When $\mathrm{Mo_{Ti}}$ (8-fold site) in Ti$_{3}$Co$_{5}$ (space group Cmmm) (1 in 12) is calculated with PBEsol (remark: doubtful), the net μ$_{spin}$ per cell is 1.465 μB.
When Ir substituting for Si in chalcopyrite MgSiP2 (space group I-42d) (1 in 10) is calculated with r²SCAN, the net μ$_{spin}$ per cell is 0.999 μB and the max. atomic spin moment m$_{s}$ is 0.335 μB.
When $\mathrm{Mn_{Te}}$ in TeO$_{3}$ (space group R$\bar{3}$c) (25% Mn) is calculated with r²SCAN, the net μ$_{spin}$ per cell is 1 μB and the max. atomic spin moment m$_{s}$ is 2.057 μB.
We ran PBEsol on $\mathrm{Mn_{W}}$ (site 1 of 2) in MgW$_{4}$Ir$_{5}$ (space group P4/mmm) (1 in 16) (remark: doubtful) and found that its net μ$_{spin}$ per cell is 0.970 μB.
We ran TASK on $\mathrm{V_{Zn}}$ (q = 0) in BeZnS$_{2}$ (space group Pna2$_{1}$) (32-atom cell) (remark: doubtful: the moment doesn't fit the electron count, so bands are partly filled on this k-mesh) and found that its net μ$_{spin}$ per cell is 1.853 μB and its max. atomic spin moment m$_{s}$ is 0.224 μB.
We ran PBEsol on $\mathrm{P_{O}}$ in Li$_{2}$O (space group Pnma) (6.25% P) and found that its net μ$_{spin}$ per cell is 1 μB and its max. atomic spin moment m$_{s}$ is 0.364 μB.
When $\mathrm{Au_{Ti}}$ in tetragonal SrTiO$_{3}$ (space group I4/mcm) (1 in 8) is calculated with r²SCAN+D3(BJ)-ATM (remark: doubtful), the net μ$_{spin}$ per cell is 0.111 μB and the max. atomic spin moment m$_{s}$ is 0.049 μB.
When a neutral In vacancy (site 4 of 5) in In5AlN5As (space group P3m1) (36-atom cell) is calculated with HISS (remark: doubtful: a label or description may not fit the structure that was computed), the net μ$_{spin}$ per cell is 1 μB and the max. atomic spin moment m$_{s}$ is 0.154 μB.